hydrogen abstraction from HCOOH* by acac*, yielding HCOO* and Hacac*, on Mo(321), Hacac: acetylacetone (enol), acac: acetylacetonate by rev-vdW-DF2 (remark: this method missed its lab check; the barrier may be too low, as DFT didn't follow the whole path) -> activation barrier with respect to the separately adsorbed reactants 0.95 eV
reaction C2H4* + O* → CH2CH* + OH* on the Ru(0001) surface by RPBE//rev-vdW-DF2 -> activation barrier with respect to the separately adsorbed reactants 1.43 eV